Calculated properties

When the band of the antisymmetric C-H stretch of CH3 bonded to Si (6 modes per cell) at the reacting site after the step O-H* + SiMe3(NMe2) → O-SiMe3* + HNMe2 on a-HfO2 with 6.7 surface OH sites per nm² (1.2 nm² cell) is calculated with PBEsol (remark: not checked against measurements; one small patch, and a learned potential made the glass; the product may have lower forms), the IIR per cell (E ⊥ surface) is 23 km/mol.
We ran HSE06 ΔSCF on r2SCAN geometries on a hydroxyl's O at an O vacancy holding two H (charge +2) in amorphous multicomponent oxide with In, Ga and Zn cations in a mole ratio of 1:1:2 (remark: a learned potential made the glass; without the cell's charged background, about 0.2 eV higher per unit of positive charge; some sites include a lasting rearrangement of the glass) and found that its O 1s ⟨ΔEb⟩ over 8 sites (zero at the mean O binding energy of the film without defects) is 1.68 eV, its O 1s core-level binding energy shift relative to the O average in the defect-free film (minimum over 8 sites) is 1.16 eV and its XPS binding-energy shift of O 1s from the oxygen average in the defect-free film (highest value among 8 sites) is 2.05 eV.
We ran RPBE ΔSCF on r2SCAN+rVV10 geometries on a Cl atom (bonded to W) of intact adsorbed WCl5 on adsorbate-free Ir(111) (coverage 0.98 per nm²) (remark: its lab check passed, but had no case like this; a charge-transfer final state, so the main line may lie higher) and found that its Cl 2p3/2 binding energy (referenced to the Fermi level, calibrated to one measured line) is 197.76 eV.
When interstitial N at the (101) twin boundary in MnP-type NiSi (0.99 solute atoms per nm²) is calculated with r2SCAN + Landauer transport (remark: this method missed its lab check on pure metals' clean boundaries; a lower structure may exist; may not be converged), the solute-induced increase in specific grain boundary resistance is 0.7 fΩ m² and the resistance-area product is 2.38 fΩ m².
When an N atom (in NH2; bonded to 2 H, and to 2 Co of the surface) of the adsorbed product of the step NH3 → NH2* + H* (NH3 dissociates at a bond to H) on adsorbate-free Co(0001) (coverage 1.19 per nm²) is calculated with r2SCAN ΔSCF on r2SCAN+rVV10 geometries (remark: the product may have lower forms), the N 1s binding energy (referenced to the Fermi level, calibrated to one measured line) is 397.60 eV.
When the third transition state in the aqueous cleavage of the Si-N bond of Si(NHSiH3)2(NH2)-NHSiH3 (a cluster model of silicon nitride) by HF with HCl (3 further explicit waters, etchant at 1 mol/L, its parts already together, associative path; at this point: Si-N breaks) is calculated with ωB97M-V/SMD//B3LYP-D4, the Wiberg bond index (WBI) for the Si-N bond to the departing group is 0.10, the q_IAO(central Si) is 1.85 e and the charge of the departing N atom in the intrinsic atomic orbital basis is -1.01 e.
When an O atom (neighbours Zn at 1.97 Å (which has 4 O), Zn at 2.04 Å (4 O), In at 2.09 Å (5 O), In at 2.33 Å (6 O); 2.45 Å from the defect) at an O vacancy (charge 0; the missing O was bonded to 1 Ga and 3 Zn; nearest metals Ga at 1.4 Å, Zn at 1.7 Å, Zn at 1.8 Å, Zn at 2.5 Å and Zn at 3.5 Å) in amorphous multicomponent oxide with In, Ga and Zn cations in a mole ratio of 1:3:6 is calculated with r²SCAN (remark: not checked against measurements; a learned potential made the glass; with the core hole its sign may differ), the initial-state O 1s core-level binding energy shift relative to the O average in the defect-free film is 0.31 eV and the change in the atom's initial-state O 1s binding energy on introducing the defect is 0.39 eV.
When the reaction Ni(Cp)* → Ni* + (Cp)* on Al-terminated Ni2Al3(10-11) is calculated with harmonic transition-state theory on r2SCAN+rVV10//rev-vdW-DF2 (remark: the same calculation in rev-vdW-DF2 missed its lab check on barriers; a much lower path may exist), the log10(kf/s⁻¹) at 200 °C is -5.3, the log10(kf/s⁻¹) at 300 °C is -2.4, the log10(kf/s⁻¹) at 400 °C is -0.2 and the log10 of the reverse reaction rate per site in s⁻¹ at unit coverages and 300 °C is 7.8.
We ran RPBE//rev-vdW-DF2 on Si2H6* → 2 SiH3* on Si-terminated NbSi2(10-12) with 7.8 CH3O/nm² preadsorbed (1.53 nm² cell) (remark: not checked against measurements; the surface itself rearranges; an adsorbed state may be short-lived; it may split as it lands; the layer rearranges into a higher form than its reference, and a lower one may exist) and found that its energy of reaction with all species adsorbed separately is 1.47 eV.
We ran DD-PBE0 on HSE06 geometries on Re on Zn's site in wurtzite ZnO (P63mc) (charge +2, spin 3/2, about Cs symmetry, nucleus: Zn with 4 O at 1.94 to 1.99 Å, 3.55 Å from the atom with the most spin, mean of 2 alike) and found that its ⁶⁷Zn electric quadrupole coupling e²qQ/h is 13.6 MHz and its atomic spin population (Voronoi partitioning) is 0.015 electrons.
We ran a mean-field microkinetic model on RPBE//rev-vdW-DF2 (worse than guessing on published processes) on thermal atomic layer deposition of TiSi2 from Ti(N(CH3)2)4 and SiH2I2 (pulsed in that order) on C54-TiSi2(131) (lattice axes a < b < c) terminated by both Si and Ti (doses: 10 Pa for 2 s then 100 Pa for 10 s, with 5 s purges) (remark: this model missed its lab check; the model has no sink for the precursor's carbon, so any that stays limits growth; saturation is unsure, as dense layers rebuild the surface; no growth of TiSi2; that may be false, as this functional puts deposition too far uphill) and found that its net Si deposition per ALD cycle at 400 °C is 0.00 atoms/nm² and its net Ti deposition per ALD cycle at 400 °C is 0.00 atoms/nm².
When the fluorine–titanium complex (F_O–Ti_Ga) in monoclinic gallia (charge +1, spin 1/2, on the O site with 3 Ga at a mean 1.91 Å and the Ga site with 6 O at a mean 2.00 Å, about C1 symmetry, nucleus: O with 2 Ga at 1.83 to 1.93 Å and 1 Ti at 1.99 Å, 1.99 Å from the atom with the most spin) is calculated with PBEsol on HSE06 geometries, the Fermi contact hyperfine coupling a_iso of ¹⁷O is 1.50 MHz, the ¹⁷O dipolar hyperfine coupling T (A∥ = a_iso + 2T) is -2.44 MHz, the CQ(¹⁷O) is -3.65 MHz and the atomic spin population (Voronoi partitioning) is 0.018 electrons.
We ran rev-vdW-DF2 on the band of the Hf-O stretch of OH bonded to Hf (mixed with the antisymmetric Hf-O stretch of O bonded to two Hf; one mode per cell) at the reacting site after the step Hf-O-H* + HfCl4 → Hf-O-HfCl3* + HCl (earlier: HfCl4 binds at O-H and loses Cl as HCl, then H2O replaces the grafted group's Cl with OH, releasing HCl (three times)) on OH-terminated α-cristobalite SiO2(101) with 4.9 single Si-OH groups per nm² (1.6 nm² cell) (remark: such values missed their lab check in r2SCAN+rVV10; the product may have lower forms; less sure, as it couples to atoms that were held) and found that its ν̃_harm is 624 cm⁻¹.
When Al–N bond cleavage in AlCl2(H2O)-NH2 (a cluster model of AlN) by HCl in aqueous solution (3 further explicit waters, etchant at 1 mol/L, its parts already together, a path on which the metal first binds the new group) is calculated with ωB97M-V/SMD//B3LYP-D4 (remark: this method missed its lab check; the metal has fewer neighbors than in many solids, so may react far more easily than its film; the metal may hold too few waters; ωB97M-V's barriers on metals are below measured ones), the Gibbs energy of activation at 25 °C taken as the largest increase from the reactants or any preceding minimum is 83.8 kJ/mol and the log10 of the reaction rate per bond in 1/s from the Eyring equation at 25 °C with the preassociated etchant complex at 1 M is -1.9.
When β-Ga2O3 (space group C2/m) doped with 3.2×10²¹ cm⁻³ V (8.33% substitution on the Ga sublattice) (periodic array of neutral dopants, site beside 6 O, at the undoped r2SCAN lattice, no spin-orbit coupling) is calculated with r²SCAN (remark: not checked against measurements), the impurity potential seen by electrons 1.74 eV from EC at a crystal momentum transfer of 0.87 Å⁻¹ (rms matrix element × V_cell) is 26 eV Å³.
When gaseous RuMeCl2 (name: dichloro(methyl)ruthenium) is calculated with binary-encounter-Bethe (BEB) theory on G0W0 levels//ωB97X-D3(BJ) (remark: not checked against measurements), the kiz (Maxwellian, Te = 2 eV) is 3.9e-16 m³/s, the kiz (Maxwellian, Te = 3 eV) is 3.4e-15 m³/s, the kiz (Maxwellian, Te = 5 eV) is 2.3e-14 m³/s and the kiz (Maxwellian, Te = 10 eV) is 1.2e-13 m³/s.
When the gallium–sodium complex (Ga_Mg–Na_Mg) in magnesium monoxide (MgO) (in its lowest form at each charge) is calculated with HSE06 (remark: not checked against measurements), the lowest principal elastic dipole moment at charge 0 (positive sign: defect expands the lattice) is 2.6 eV, the P2 (q = 0), elastic dipole tensor eigenvalue with P1 ≤ P2 ≤ P3 (positive for expansion) is 3.9 eV and the elastic dipole tensor, max. principal value (q = 0, > 0 for expansion) is 4.0 eV.
We ran r2SCAN+rVV10 on sphalerite-structure BeO:Zn (50 at.% of cations) (stress-free, one quasi-random Be24Zn24O48 cell) and found that its effective coordination number of beryllium is 3.9, its mean bond distance of Be to its bonded neighbours is 1.677 Å, its effective coordination number of zinc is 4.0, its mean bond distance of Zn to its bonded neighbours is 1.942 Å, its effective coordination number of oxygen is 3.3 and its mean bond distance of O to its bonded neighbours is 1.752 Å.
When the reaction Co(CH2CHCH2)(CO)3* → Co(CH2CHCH)(CO)3* + H* on Si-terminated CoSi2(111) precovered with 8.1 H per nm² (1.49 nm² cell) is calculated with RPBE//rev-vdW-DF2 (remark: the layer has a lower arrangement that the search missed; the barrier may be far too high, as the path may not begin at the reactant's lowest pose; any barrier to entering the layer is left out), the transition-state energy referenced to the vapour-phase reactant is 1.17 eV.
We ran HSE06 on r2SCAN geometries on a Zn atom (bonded to 4 O at 1.93 to 2.00 Å) in a-Ga-Zn-O (cation ratio Ga:Zn = 1:5) (defect-free, quenched sample 3) (remark: such values missed their lab check; a learned potential made the glass) and found that its nuclear quadrupole coupling constant C_Q of ⁶⁷Zn is 25.0 MHz.
We ran r²SCAN on GaSb (F-43m) (in biaxial tension in (110), equal strains in the plane, free along its normal) and found that its Ga-Sb bond length (most elongated bond) under a biaxial strain of 10% is 2.883 Å, its Ga-Sb bond length (most elongated bond) under a biaxial strain of 12% is 2.938 Å, its Ga-Sb bond length (most elongated bond) under a biaxial strain of 14% is 2.990 Å, its Ga-Sb bond length (most elongated bond) under a biaxial strain of 16% is 3.042 Å and its Ga-Sb bond length (most elongated bond) under a biaxial strain of 18% is 3.092 Å.
We ran r2SCAN on HSE06 geometries on rhodium substituting for aluminum (Rh_Al) in corundum (aluminium oxide) (charge -1, spin 1/2, about C1 symmetry) and found that its net unpaired spin on all aluminum atoms combined is 0.00 electrons, its net unpaired spin on all oxygen atoms combined is 0.23 electrons and its net unpaired spin on all rhodium atoms combined is 0.77 electrons.
When the reactant complex of the gas-phase oxidative addition Ir(C2H4)(acac) + HI → IrH(C2H4)(acac)I (singlet; acac: acetylacetonate) is calculated with ωB97M-V//ωB97X-D3(BJ) (remark: not checked against measurements), the relative enthalpy at 298 K (vs. separated reactants) is -110.5 kJ/mol.
We ran rev-vdW-DF2//r2SCAN+rVV10 on the etch step *TiF2 + HF(g) → *TiF2-F + H (on 1 F) (HF splitting its H-F bond; once the site has reacted with 2 HF) on bare anatase TiO2(001) (1.28 nm² cell) (remark: not checked against measurements; a barrierless path may exist; a higher saddle may lie on the way; a lower path may exist; the saddle may be that of another motion; the surface is metastable, as it has a lower form) and found that its Ea from the adsorbed state is 1.15 eV and its ETS − E_separated reactants is 0.48 eV.